DFT results

CuS₂Br₆ in P1̄; r2SCAN, with a whole hole; cross-section σ at the first sulfur K-edge NEXAFS peak with a full 1s hole: 0.563 Mb; full-core-hole first-peak position in S 1s XAS: 2471.6 eV; position of the first maximum in the first derivative of the full-core-hole S K-edge XAS spectrum: 2471.1 eV; S K-edge XANES main peak position with a full core hole: 2471.6 eV